Cl₁₀Gd₆Ni (No. 2); r2SCAN+rVV10; mean atoms-in-molecules (AIM) charge on Gd: 1.70 e; mean atoms-in-molecules (AIM) charge on Ni: -2.48 e; mean atoms-in-molecules (AIM) charge on Cl: -0.77 e
BaMg₃Pt (No. 221); DFT (r2SCAN); mean atoms-in-molecules (AIM) charge on Ba: 0.98 e; mean atoms-in-molecules (AIM) charge on Mg: 1.22 e; mean atoms-in-molecules (AIM) charge on Pt: -4.65 e
NiSc₄Zr (No. 123); DFT (r2SCAN); mean atoms-in-molecules (AIM) charge on Sc: 0.94 e; mean atoms-in-molecules (AIM) charge on Zr: -1.56 e; mean atoms-in-molecules (AIM) charge on Ni: -2.21 e
C₅H₁₂N₂O (No. 15); r2SCAN+rVV10; mean atoms-in-molecules (AIM) charge on C: 0.65 e; mean atoms-in-molecules (AIM) charge on H: 0.04 e; mean atoms-in-molecules (AIM) charge on O: -1.27 e; mean atoms-in-molecules (AIM) charge on N: -1.25 e
Au₄In₅La (No. 12); DFT (r2SCAN); mean atoms-in-molecules (AIM) charge on La: 1.69 e; mean atoms-in-molecules (AIM) charge on Au: -1.06 e; mean atoms-in-molecules (AIM) charge on In: 0.51 e
C₁₀H₁₂N₂O₄S (No. 2); r2SCAN+rVV10; mean atoms-in-molecules (AIM) charge on C: 0.56 e; mean atoms-in-molecules (AIM) charge on H: 0.14 e; mean atoms-in-molecules (AIM) charge on O: -1.20 e; mean atoms-in-molecules (AIM) charge on N: -1.30 e; mean atoms-in-molecules (AIM) charge on S: 0.15 e
AgAl₃La₂ (No. 69); DFT (r2SCAN); mean atoms-in-molecules (AIM) charge on La: 1.39 e; mean atoms-in-molecules (AIM) charge on Ag: -1.30 e; mean atoms-in-molecules (AIM) charge on Al: -0.49 e
Ga₂Ni₂Si (No. 164); DFT (r2SCAN); mean atoms-in-molecules (AIM) charge on Ni: -0.51 e; mean atoms-in-molecules (AIM) charge on Ga: 0.38 e; mean atoms-in-molecules (AIM) charge on Si: 0.27 e
CsO₆ScSe₂ (No. 62); DFT (r2SCAN); mean atoms-in-molecules (AIM) charge on Cs: 0.90 e; mean atoms-in-molecules (AIM) charge on Sc: 2.18 e; mean atoms-in-molecules (AIM) charge on Se: 2.06 e; mean atoms-in-molecules (AIM) charge on O: -1.20 e
PtAuBi4 (P21/c); r2SCAN+rVV10; mean atoms-in-molecules (AIM) charge on Pt: -0.86 e; mean atoms-in-molecules (AIM) charge on Au: -0.69 e; mean atoms-in-molecules (AIM) charge on Bi: 0.39 e
Mg₂NSr₆ (No. 225); DFT (r2SCAN); mean atoms-in-molecules (AIM) charge on Sr: 1.11 e; mean atoms-in-molecules (AIM) charge on Mg: -2.07 e; mean atoms-in-molecules (AIM) charge on N: -2.05 e
GeHfZr (No. 139); DFT (r2SCAN); mean atoms-in-molecules (AIM) charge on Hf: 0.57 e; mean atoms-in-molecules (AIM) charge on Zr: 1.35 e; mean atoms-in-molecules (AIM) charge on Ge: -1.91 e